DFT results

HfScTi2P2 (P4mm) | HSEsol | calculated band-gap energy 0.00 eV
ordered Ga0.25Al0.75Sb0.5As0.5 (Pmm2) | WC | calculated band-gap energy 0.49 eV